DFT results

| compound | symmetry | system | method | remark | result |
|---|---|---|---|---|---|
| BN | P63/mmc | layered hexagonal structure, in tension along [2-1-10], other stresses relaxed | r2SCAN+rVV10 | - | transverse strain (along [0001], at 1% tensile strain) 0.0 %; transverse strain (along [0001], at 2.5% tensile strain) 0.0 %; transverse strain (along [0001], at 5% tensile strain) -0.4 %; transverse strain (along [0001], at 7.5% tensile strain) 0.1 %; transverse strain (along [0001], at 10% tensile strain) -0.1 %; transverse strain (along [0001], at 12.5% tensile strain) -0.7 % |
| wurtzite AlN | P63mc | Ge on Al's site next to interstitial H, charge +1, spin 1/2, about Cs symmetry, nucleus: N with 4 Al at 1.88 to 1.90 Å, 2.29 Å from the atom with the most spin, mean of 2 alike | DFT-HSE06 | this charge is never the stable one | principal ¹⁴N hyperfine value (smallest in size) 5.46 MHz; principal ¹⁴N hyperfine value (middle in size) 5.53 MHz; principal ¹⁴N hyperfine value (largest in size) 16.1 MHz; core-polarization part of the isotropic ¹⁴N hyperfine coupling -3.23 MHz |
| gallium zinc oxide (amorphous, 1 Ga per 2 Zn) | - | Ga atom (neighbours O at 1.84, 1.86 and 1.89 Å; H at 1.56 Å; nearest metal Zn at 2.77 Å; 1.56 Å from the defect) at an O vacancy with one H 3.8 Å away (charge -1; as H on metal; the missing O was bonded to 2 Ga and 1 Zn; the metals nearest to the vacant site are Zn at 1.7 Å, Ga at 1.8 Å, Zn at 2.1 Å, Zn at 2.4 Å and Zn at 2.8 Å) | DFT-r2SCAN | not checked against measurements; a learned potential made the glass; metals trap two of the electrons, and in HSE06 such forms are almost never as stable as charge +1; without the cell's charged background, about 0.2 eV higher per unit of positive charge; with the core hole its sign may differ | initial-state Ga 1s binding-energy shift (relative to its element's mean in the defect-free film) -0.20 eV; initial-state Ga 1s binding-energy shift (relative to the same atom without the defect) -0.10 eV |
| amorphous Si2N2O | - | reaction Si-N + H2S → Si-SH + H-N of one molecule with one Si-N bond, at one 1.87 Å bond picked for a low transition state and for a low product, with the attacked Si bonded to 1 O and 3 N, and the leaving N to 3 Si at angles of 89° and 153° to the bond | r2SCAN on r2SCAN+rVV10 geometries | not checked against measurements; a learned potential made the glass | energy of the molecule beside the bond before it reacts (relative to the free gas and the empty glass) 0.81 eV |
| CoCp2 adsorbed on amorphous HfO2 with 6.7 F per nm² | - | coverage 0.84 per nm², intact | r2SCAN+rVV10 | one small patch, and a learned potential made the glass; the surface is metastable, as it has a lower form | shortest bond from adsorbate C to surface Hf 2.76 Å; largest change in Co-C bond length on adsorption 0.110 Å; largest change in C-C bond length on adsorption -0.039 Å |
| indium gallium oxide (amorphous, 2 In per 1 Ga) | - | O atom (bonded to 3 In and 1 Ga at 1.89 to 2.46 Å), defect-free, quenched sample 4 | r2SCAN with semicore states | such values missed their lab check; a learned potential made the glass | quadrupole coupling C_Q of ¹⁷O 2.93 MHz |
| elementary step Ir(CH2CHCH2)(CO)3* → Ir(CH2CHCH)(CO)3* + H* on CO-covered Ir(211) with 7.7 preadsorbed CO per nm² | - | 1.82 nm² cell | RPBE//rev-vdW-DF2 | only an estimate, as no saddle converged; it binds differently on the clean surface | energy of the transition state less that on the clean surface, both relative to the gas 2.62 eV |
| polar Pca2₁ Hf0.5Zr0.5O2 with cation-site La and anion-site H fractions of 3.12% and 1.56% respectively | - | stress-free, one quasi-random Zr16Hf15LaO63H cell | DFT-r2SCAN | not checked against measurements | mean optical permittivity 4.88 |
| zinc-blende ZnSe | - | selenium monovacancy (V_Se), charge +2 | DFT-PBEsol | a lower structure may have been missed; this charge state may not be the stable one | distance from the vacant site to Zn (the 4 nearest Zn) 3.04 Å |
| formation of CH3F and SiF4 from HF and SiF3(CH2F) in aqueous solution | - | undissociated molecules at 1 mol/L in pure water, no explicit solvent | r2SCAN-D4/SMD//B3LYP-D4 | checked against only a few measurements; the continuum hydrates HF too weakly | Gibbs energy of reaction at 25 °C -140.4 kJ/mol |
| second intermediate of the Si(NH2)3–NH2 cluster (modelling silicon nitride) during aqueous cleavage of its Si–N bond by F⁻ | - | 4 further explicit waters, etchant at 1 mol/L, associative path; at this point: adduct | B3LYP-D4/C-PCM | - | Si-N distance (bond to the leaving group) 1.762 Å; Si-F distance (new bond) 1.730 Å; angle between the new bond and the bond to the leaving group 92 degrees |
| indium gallium oxide (amorphous, 1 In per 1 Ga) | - | Ga atom (bonded to 5 O; 3.75 Å from the defect) at an O vacancy (charge 0; the missing O was bonded to 2 In and 2 Ga; nearest metals Ga at 1.3 Å, In at 1.9 Å, In at 2.2 Å, Ga at 2.6 Å and Ga at 3.6 Å) | HSE06 on r2SCAN geometries | such values missed their lab check; a learned potential made the glass | quadrupole coupling C_Q of ⁷¹Ga -16.9 MHz |
| MoC | P-6m2 | In migration by the vacancy mechanism, on Mo's site, paired with a vacancy of Mo | RPBE on r2SCAN geometries | not checked against measurements; activation energies built on it missed their lab check | migration barrier (within the (001) plane) 3.64 eV; upper bound on the migration barrier (in all three dimensions) 3.65 eV; top of the highest hop in which the guest moves (above the lowest guest-vacancy pair) 1.85 eV |
| ZnF2(110) with one added ZnF2 unit | - | reaction Zn* + F* + HBr(g) → ZnBr* + HF(g) at the added Zn atom (originally bonded to 5 F), 1.65 nm² cell | RPBE//r2SCAN+rVV10 | not checked against measurements | reaction energy of the ligand's uptake -0.47 eV |
| α-cristobalite SiO2(101) with a single-silanol density of 4.9 nm⁻² | - | band of the bend of OH bonded to Hf and Zr (mixed with the Zr-O stretch of OH bonded to Hf and Zr; torsion of OH bonded to Si; the 2nd highest in wavenumber of 3 such; one mode per cell) at the reacting site after the step Zr-O-H* + HfCl4 → Zr-O-HfCl3* + HCl (earlier: ZrCl4 binds at O-H and loses Cl as HCl, then H2O replaces the grafted group's Cl with OH, releasing HCl (three times)), 1.6 nm² cell | rev-vdW-DF2 | not checked against measurements; the product may have lower forms; less sure, as it couples to atoms that were held | infrared intensity (per cell, field normal to the surface) 2.7 km/mol |
| Ti_Si + H near the HfO2/SiO2/Si0.75Ge0.25(001) interface, Si0.75Ge0.25 pseudomorphically strained to Si | - | 3.2 Å into the Si0.75Ge0.25 from interface 1, the upper (001) face of Si0.75Ge0.25 against SiO2 | HISS | one site in one model; shallow levels aren't counted; the passivant doesn't stay bonded at the defect; includes a wider rearrangement of the stack | stable charge with the Fermi level at the VBM of Si0.75Ge0.25 1 e; stable charge with the Fermi level at the CBM of Si0.75Ge0.25 -1 e |